RhTeBr [P2<sub>1</sub>/m, #11], atomically thin sheet, 2-layer slab by HSE06+D3 → calculated smallest valence-to-conduction band gap at the same k-point 1.613 eV
CsAu<sub>2</sub>P [Cmcm, #63], (010) surface plane, 7.2 Å thick film by DFT-PBEsol → calculated smallest valence-to-conduction band gap at the same k-point 1.065 eV
AlB<sub>2</sub>As<sub>3</sub> [I-4m2, #119], (100) surface plane, 3.5 Å thick film by hybrid DFT (HSE06) → calculated smallest valence-to-conduction band gap at the same k-point 1.874 eV
Ba<sub>4</sub>Bi<sub>2</sub>S [C2/m, #12], (001) surface plane, 8.4 Å thick film by hybrid DFT (HSE06) → calculated smallest valence-to-conduction band gap at the same k-point 1.018 eV